Computed values

Within PBEsol, tetragonal AgPd2Sn in P4/mmm (on the lattice of Pd2CuSn) is found to have a bulk elastic modulus of 233 GPa.
Within PBEsol, tetragonal Nb3Pd2 in I4/mmm is found to have a calculated VBM–CBM gap of 0.00 eV.
tetragonal Bi2Cs2Lu2S in I4/mmm was studied in PET-OMat-S (machine-learned potential), where its single-crystal elastic constant C44 equals 6.35 GPa, its Poisson's ratio from the Hill-averaged bulk and shear moduli equals 0.243, its polycrystalline P-wave velocity equals 2.585 km/s, its v_t (polycrystal) equals 1.506 km/s and its Debye temperature (elastic) equals 147.2 K.
Within PBEsol+D3(BJ), Mg2HgZnS4 in Cm (+3% biaxial strain in the (010) plane) is found to have a calculated VBM–CBM gap of 1.28 eV.